Computed values

cubic diamond (carbon), N_C-Al_C, charge +1, spin 1/2, about Cs symmetry, nucleus: C with 4 C at 1.50 to 1.56 Å, 1.5 Å from the atom with the most spin, mean of 2 alike by HSE06 (remark: probably depends on the cell's size) => isotropic HFCC for ¹³C -6.28 MHz, dipolar part of the ¹³C hyperfine interaction, (A∥ − A_iso)/2 2.13 MHz, site spin magnetisation (Voronoi-cell integration) 0.008 electrons, s-projected spin magnetization within the atom's PAW sphere -0.001 electrons, l = 1 component of the spin population in the atom's PAW sphere 0.005 electrons
3C-silicon carbide, V_Si-C_Si, 3C polytype, charge -1, spin 3/2, about Cs symmetry, nucleus: C with 1 C at 1.67 Å and 3 Si at 1.91 to 1.93 Å, 2.55 Å from the atom with the most spin by r2SCAN on HSE06 geometries (remark: in a test radical the isotropic part was over 25% off the all-electron value) => isotropic HFCC for ¹³C 17.4 MHz, dipolar part of the ¹³C hyperfine interaction, (A∥ − A_iso)/2 1.67 MHz